Si(111) with a full monolayer of H, one bound to each top Si atom, surface Si atom (bonded to 3 Si, and to O of the adsorbate; level with the adsorbate-free surface's top heavy atom) beside reacted acetone (turned into C3H7O (with H from the slab, on Si)), coverage 0.87 per nm²
functional: r2SCAN+rVV10
remark: other products may be lower
Si-Si bond length (min): 2.34 Å
longest Si-Si bond distance: 2.36 Å
substrate–adsorbate bond distance d(Si–O): 1.65 Å